rev-vdW-DF2 predicts that the band of the Ge-H stretch of GeH bonded to Ge and two Si (one mode per cell) at the reacting site before the step Si-H* + Hf(NEtMe)4 → Si-Hf(NEtMe)3* + HNEtMe on H:Si0.5Ge0.5(100)-2×1 with both atoms of every dimer singly H-terminated (cell area 1.2 nm²) (remark: not checked against measurements; one random arrangement of the alloy) has an infrared intensity (per cell, field normal to the surface) of 18 km/mol.
DFT-PBEsol predicts that the band of the antisymmetric N-H stretch of weakly hydrogen-bonded NH2 bonded to Si (one mode per cell) at the reacting site after the step N-H* + Hf(NMe2)4 → N-Hf(NMe2)3* + HNMe2 on amorphous Si3N4 with 4.3 NH2/nm² and 4.3 NH/nm² (cell area 1.2 nm²) (remark: not checked against measurements; one small patch, and a learned potential made the glass; the product may have lower forms; rough, from few k-points) has an infrared intensity (per cell, summed over both in-plane directions) of 74 km/mol.
r²SCAN+rVV10 gives the band of the bend of OH bonded to two Al (the 2nd highest in wavenumber of 4 such; 2 modes per cell) at the reacting site after the step O-H* + MoF6 → O-MoF5* + HF on hydroxylated α-Al2O3(0001) slab bearing 15.3 bridging OH per square nanometer of surface (cell area 1.4 nm²) (remark: not checked against measurements; the product may have lower forms) an infrared intensity (per cell, field normal to the surface) of 13 km/mol.
rev-vdW-DF2 predicts that the band of the bend of OH bonded to two Zr (the 2nd highest in wavenumber of 4 such; 4 modes per cell) on hydroxylated monoclinic ZrO2(001) (bridging OH density 7.5 nm⁻²) (cell area 1.1 nm²) (remark: not checked against measurements) has an infrared intensity (per cell, field normal to the surface) of 79 km/mol.
DFT-PBEsol gives the band of the antisymmetric deformation of GeH3 bonded to Ge (mixed with the antisymmetric deformation of GeH3 bonded to Si; 2 modes per cell) at the reacting site after the step Ge2H6(g) → GeH3* + GeH3* (at the two atoms of one dimer (bare Si and bare Ge)) on otherwise H-passivated Si(001)-(2×1) surface (cell area 2.4 nm²) (remark: not checked against measurements; the product may have lower forms; rough, from few k-points) an infrared intensity (per cell, summed over both in-plane directions) of 180 km/mol.
rev-vdW-DF2 predicts that the band of the skeletal bend at CH bonded to two C and Ru (mixed with the skeletal bend at Ru bonded to five C and three Rh; bend of CH bonded to two C and Ru; the higher in wavenumber of 2 such; 2 modes per cell) at the reacting site after the step RuCp2 → Ru(C5H5)* + C5H5* on bare Rh(111) (1.0 nm² cell) (remark: not checked against measurements; the product may have lower forms) has an infrared intensity (per cell, field normal to the surface) of 0.4 km/mol.
DFT-PBEsol gives the band of the rock of CH3 bonded to Si (the 3rd highest in wavenumber of 3 such; one mode per cell) at the reacting site after the step O-H* + SiMe3Cl → O-SiMe3* + HCl on hydroxyl-terminated monoclinic HfO2(-111) with 2.3 terminal and 2.3 bridged OH per nm² (cell area 1.3 nm²) (remark: not checked against measurements; the product may have lower forms; rough, from few k-points) an infrared intensity (per cell, summed over both in-plane directions) of 0.6 km/mol.
r²SCAN+rVV10 predicts that the band of the bend of OH bonded to Al (mixed with the Al-O stretch of OH bonded to Al; the higher in wavenumber of 2 such; one mode per cell) at the reacting site after the step O-H* + MoO2Cl2 → O-MoO2Cl* + HCl on (10-10) surface of AlN with one OH group bonded to each outermost aluminum and one hydrogen atom to each outermost nitrogen (cell area 0.9 nm²) (remark: not checked against measurements; the product may have lower forms) has an infrared intensity (per cell, field normal to the surface) of 0.1 km/mol.
DFT-PBEsol gives the band of the Si-O stretch of OH bonded to Si (mixed with the bend of OH bonded to Si; motion of the slab's own bonds; 5 modes per cell) at the reacting site before the step O-H* + Hf(MeCp)2Me(OMe) → O-Hf(MeCp)Me(OMe)* + MeCpH on low-cristobalite SiO2(101) (single-silanol coverage: 4.9 nm⁻²) (cell area 1.6 nm²) (remark: not checked against measurements; rough, from few k-points) an infrared intensity (per cell, summed over both in-plane directions) of 610 km/mol.
rev-vdW-DF2 predicts that the band of the antisymmetric P-H stretch of PH2 bonded to Ge (one mode per cell) at the reacting site after the step PH3(g) → PH2* + H* (at two bonded surface atoms (bare Ge and bare Ge)) on (110)-oriented germanium with hydrogen surface termination outside the reaction site (cell area 1.4 nm²) (remark: not checked against measurements; the product may have lower forms) has an infrared intensity (per cell, field normal to the surface) of 0.1 km/mol.
rev-vdW-DF2 gives the band of the rock of CH3 bonded to Si (the highest in wavenumber of 3 such; 3 modes per cell) at the reacting site after the step N-H* + SiMe3(NMe2) → N-SiMe3* + HNMe2 on GaN(10-10), with one NH2 on each top Ga and one H on each top N (1.0 nm² cell) (remark: not checked against measurements; the product may have lower forms) an infrared intensity (per cell, field normal to the surface) of 18 km/mol.
r²SCAN+rVV10 predicts that the band of the twist of NH2 bonded to two Mo (mixed with the wag of NH2 bonded to two Mo; the higher in wavenumber of 2 such; one mode per cell) at the reacting site after the step N2H4 → NH2* + NH2* (N2H4 dissociates at its N-N bond) on bare Mo(110) (1.1 nm² cell) (remark: not checked against measurements; the product may have lower forms) has an infrared intensity (per cell, field normal to the surface) of 0.0 km/mol.
DFT-PBEsol gives the band of the symmetric Ir-O stretch of OH bonded to two Ir (one mode per cell) at the reacting site after the step RuCp2 → C10H9Ru* + H* (RuCp2 dissociates at a C-H bond of a ring) on O/Ir(111) at θ = 1/4 ML, fcc hollow sites, (2×2) (cell area 1.0 nm²) (remark: not checked against measurements; the product may have lower forms) an infrared intensity (per cell, field normal to the surface) of 2.4 km/mol.
rev-vdW-DF2 gives the band of the symmetric Ru-C stretch of CH3 bonded to three Ru (one mode per cell) at the reacting site after the step SiMe3* → SiMe2* + Me* (earlier: SiMe3(NMe2) dissociates at its bond to NMe2) on adsorbate-free Ru(0001) (cell area 1.0 nm²) (remark: not checked against measurements; the product may have lower forms) an infrared intensity (per cell, field normal to the surface) of 0.1 km/mol.